Simulation summary

Calculations on In4NPAs2 (Cm, No. 8) with DFT (PBE) yield an E_form of 0.0 eV per atom.